bare cubic TaN(100), distorted, O atom (bonded to C, and to Ta of the surface; accepting an H bond from O) of intact adsorbed acetylacetone (enol), coverage 0.65 per nm² by PBEsol ΔSCF on r²SCAN+rVV10 geometries (remark: not checked against measurements; the thin slab distorts; the surface is metastable, as it has a lower form; the slab is probably too thin, so it may be 0.4 eV off; at best metastable, as a reacted form is lower) → core-level O 1s binding-energy shift (relative to O bonded to C in gaseous Hacac, after adding the adsorbate-free surface's work function) -2.00 eV
TS2 (Si–O hydrolysis by H2O, SiO2 model cluster Si(OSiH3)3-OSiH3, aqueous phase), 3 further explicit waters, in pure water, associative path; at this point: H transfer by ωB97M-V/SMD//B3LYP-D4 → Si-O Wiberg bond order (bond to the leaving group) 0.54, intrinsic atomic orbital charge on the central Si 1.87 e, intrinsic atomic orbital charge on the leaving O -1.00 e
amorphous InGaZnO_x (In/Ga/Zn molar ratio 5/1/6), Zn atom (neighbours O at 1.95, 1.98 and 2.08 Å; nearest metal Zn at 2.77 Å; 1.77 Å from the defect) with the most spin in its sphere at an O vacancy (charge +1; the missing O was bonded to 1 In, 1 Ga and 2 Zn; nearest metals Zn at 1.8 Å, Zn at 1.8 Å, In at 2.6 Å, Ga at 2.9 Å and Zn at 3.5 Å) by LAK on r²SCAN geometries (remark: a learned potential made the glass; it may ionize in a larger cell; this form is never the stable one in HSE06) → net s spin on the atom (in its PAW sphere) 0.059 electrons, net p spin on the atom (in its PAW sphere) 0.052 electrons, net d spin on the atom (in its PAW sphere) 0.005 electrons
amorphous Al2O3 on amorphous InGaZnO4, O atom (bonded to 3 Al at 1.73 to 1.94 Å; 2.5 Å from the defect's centre; 5.1 Å into the amorphous Al2O3 from the interface) at an O vacancy (charge +2; 5.1 Å into the amorphous Al2O3 from the interface) in a stack by HSE06 ΔSCF (remark: atoms' shifts narrowly missed their lab check; one small model of the interface; includes a wider rearrangement of the stack) → core-level O 1s binding-energy shift (relative to the same atom without the defect) 1.01 eV
Si-substituted HfO2 with the tetragonal P42/nmc structure and an Si cation fraction of 6.25%, clamped to the polar phase's (001) plane at -1% biaxial strain, in its own lowest orientation, one quasi-random Hf30Si2O64 cell by LDA (remark: not checked against measurements; the tetragonal cell is distorted, and is tetragonal only on average) → calculated band gap (counting any defect levels) 4.4 eV
amorphous Si3N4 with 4.3 NH2 and 4.3 NH per nm², etch step (*N)2(*NH)SiF + HF(g) → (*N)2SiF2 + *NH2 (HF breaking the Si-N back bond (to *NH)), at the Si that starts bonded to F at 1.61, N at 1.70, N at 1.78 and N at 1.82 Å, whose 1.70 Å bond breaks, 1.16 nm² cell by RPBE//r²SCAN+rVV10 (remark: not checked against measurements; one patch of a glass that a learned potential made; one site of one small amorphous model; the surface is metastable, as it has a lower form) → adsorption energy before reaction (negative if bound) -0.25 eV
Co(acac)3 adsorbed on bare Cu(111), coverage 0.67 per nm², intact by r²SCAN+rVV10 (remark: partly dissociated, with a bond stretched by over 18%) → shortest bond from adsorbate Co to surface Cu 2.60 Å, shortest bond from adsorbate O to surface Cu 2.02 Å, largest change in Co-O bond length on adsorption 2.262 Å, largest change in C-O bond length on adsorption 0.028 Å, largest change in C-C bond length on adsorption 0.020 Å
the reaction Ir(CH2CHCH2)(CO)3* + O* → Ir(CH2CCH2)(CO)3* + OH* on Ir(211) by r²SCAN+rVV10//rev-vdW-DF2 (remark: this method puts whole depositions too far uphill) → reaction energy (each species adsorbed separately) -0.88 eV
amorphous TiO2 surface bearing 4.1 OH groups per nm², reaction C6H6N* + H* → aniline at a full inhibitor layer of aniline (bound by aniline + OH* → C6H6N* + H2O; 2.7 per nm²), 1.46 nm² cell by rev-vdW-DF2//r²SCAN+rVV10 (remark: r2SCAN+rVV10 missed its lab check on layers' densities and losses; one patch of a glass that a learned potential made) → activation barrier 0.50 eV, reaction energy (to the adsorbed products) -0.25 eV, reaction energy (to the separated products) 0.97 eV, desorption energy of the gaseous product 1.21 eV
amorphous In-Ga-Zn oxide (In:Ga:Zn = 2:1:3), Zn atom (neighbours O at 1.91, 1.95 and 2.09 Å; H at 1.67 Å; nearest metal Zn at 2.91 Å; 1.67 Å from the defect) at interstitial H (charge -1; as H on metal; nearest metals Zn at 1.7 Å, In at 2.0 Å, Zn at 3.0 Å, In at 3.0 Å and Zn at 3.5 Å) by r²SCAN ΔSCF (remark: not checked against measurements; a learned potential made the glass; usually not the lowest form at this charge; without the cell's charged background, about 0.2 eV higher per unit of positive charge) → core-level Zn 2p binding-energy shift (relative to its element's mean in the defect-free film) -0.34 eV
cyclic CH(SiI2)CHCHCHCH adsorbed on the Si-terminated (10-11) surface of hexagonal MoSi2 by rev-vdW-DF2 (remark: the surface itself rearranges; some starts fell apart, so it may be short-lived) → net Bader charge on the adsorbate -1.32 e, work function change on adsorption (one adsorbate per 1.07 nm²) -0.21 eV, highest harmonic wavenumber of the adsorbate 3124 cm-1
the gas-phase dissociation AsH2(OiPr) → AsH2 + OiPr by r²SCAN-D4//ωB97X-D3(BJ) (remark: not checked against measurements) → bond dissociation energy at 0 K 2.64 eV
an O vacancy in amorphous In-Ga oxide (In:Ga = 1:1) by r²SCAN (remark: a learned potential made the glass; not checked against measurements; the RPA puts such levels lower in energy) → standard deviation over samples of the transition level (+2/0, between each charge's most stable site) 0.11 eV
the aqueous cleavage of the B-O bond of B(OH)2-OSi(OH)3 (a cluster model of borosilicate glass) by acid hydrolysis with H3O⁺, no further explicit waters, etchant at 1 mol/L, associative path by DLPNO-CCSD(T)/CBS//B3LYP-D4 plus ωB97M-V/SMD solvation (remark: this method missed its lab check; in ωB97M-V/SMD it lies below a neighboring minimum, so is no barrier from that side; with so few waters the separated reactants lie too high, so the etchant seems too reactive) → Gibbs energy of the second transition state relative to the separated reactants (B-O breaks, 25 °C) 57.7 kJ/mol
vacuum-separated ZrO2 (111) slab containing 5 cation planes and constructed from the non-centrosymmetric orthorhombic structure (space group Pca2_1), polar axis c, with 3 HCl taken up on each face per 46 Å² cell by r²SCAN on r²SCAN+rVV10 geometries (remark: not checked against measurements; it may have no barrier to the lower form; sensitive to the arrangement of H; only metastable) → vacuum level at the polarization's positive face minus that at its negative face -2.01 eV
stack of α-In2Se3-type In2S3 (fourfold side up), α-In2Se3-type In2S3 (fourfold side down) and α-In2Se3-type In2S3 (fourfold side down) (bottom to top) in AcBbA BcCaB CaAbC stacking, sites lettered from the bottom, anions in capitals by rev-vdW-DF2 (remark: not checked against measurements; rough, as the gap is nearly or fully closed) → spacing between the facing atomic planes of layers 1 and 2 (from the bottom) 2.956 Å, spacing between the facing atomic planes of layers 2 and 3 (from the bottom) 2.873 Å